{"compound": "slab of Ge(110) whose top-layer atoms are each capped with one H", "system": "etch step (*Ge)(*GeH)2GeH + HBr(g) → (*Ge)(*GeH)2GeBr + H2(g) (HBr replacing H), 1.36 nm² cell", "method": "transition-state theory on HSE06-D3(BJ)//r2SCAN+rVV10 with a CCSD(T) cluster correction", "remark": "r2SCAN+rVV10 missed its lab check on barriers", "base-10 logarithm of the reaction rate in s⁻¹ per unoccupied site, starting from the gaseous reactant at 1 Torr and 25 °C": -18.9, "base-10 logarithm of the reaction rate in s⁻¹ per unoccupied site, starting from the gaseous reactant at 1 Torr and 250 °C": -9.3, "base-10 logarithm of the reaction rate in s⁻¹ per unoccupied site, starting from the gaseous reactant at 1 Torr and 600 °C": -4.1, "log10(k/s⁻¹) for barrier crossing from the adsorbed state at 25 °C": -11.8, "log10(k/s⁻¹) for barrier crossing from the adsorbed state at 250 °C": -1.3}
{"compound": "NH3 on amorphous InGaZnO4 with 6.9 OH/nm²", "system": "coverage 0.86 per nm², intact", "method": "RPA+rSE@PBEsol//r2SCAN+rVV10", "remark": "not checked against measurements; one small patch, and a learned potential made the glass; the surface is metastable, as it has a lower form", "ΔE_ads (negative means binding) [eV]": -0.98}